| Compound | Space group | Case | Theory | Result |
|---|---|---|---|---|
| AgTi$_2$VSe$_6$ | P312, no. 149 | element: Ag | r2SCAN+rVV10 | average binding energy of the Ag atoms 0.01 eV per atom; Ag-induced volumetric strain with respect to the empty framework 12.4 %; E$_{hull}$ of the fully Ag-depleted phase (that phase excluded from the hull) 13 meV per atom; mean silver binding energy 0.01 eV; E$_{hull}$ after complete Ag extraction 13 meV per atom |
| AgHgVO4 | Imma | element: Ag | r2SCAN+U | average binding energy of the Ag atoms 1.40 eV per atom; Ag-induced volumetric strain with respect to the empty framework 28.4 %; E$_{hull}$ of the fully Ag-depleted phase (that phase excluded from the hull) 189 meV per atom |